[r2SCAN+U] (010)-oriented CaMn2O4 surface in Pbcm, outermost layer half a plane of O, subsurface O: sphere-integrated magnetic moment of the topmost manganese atoms = 3.06 μB
[r2SCAN+rVV10] (1-10)-oriented C18H20N4NiO6 surface in P-1, outermost layer H (out of H2O), subsurface H, half a plane of C, C, H (out of CH), C, H, C (out of CH), H, half a plane of C, CO, H, HO (out of H2O) and N: sphere-integrated magnetic moment of the topmost nickel atoms = 1.66 μB
[r²SCAN] (110)-oriented FeCo3Ga4 surface in P4/mmm, outermost layer FeCo3Ga4, subsurface FeCo3Ga4: sphere-integrated magnetic moment of the topmost iron atoms = 2.67 μB, sphere-integrated magnetic moment of the topmost cobalt atoms = 1.47 μB
[r²SCAN] (10-12)-oriented EuAgP surface in P63/mmc, outermost layer AgP, subsurface 2 Eu: sphere-integrated magnetic moment of the topmost europium atoms = 6.84 μB